Calculated properties

wurtzite cadmium selenide, Cl_i; DD-RSH-CAM (remark: the guest may have taken a host atom's site); nearest-neighbor Cl-Cd distance (charge state +2): 2.67 angstrom; nearest-neighbor Cl-Cd distance (charge state +1): 2.62 angstrom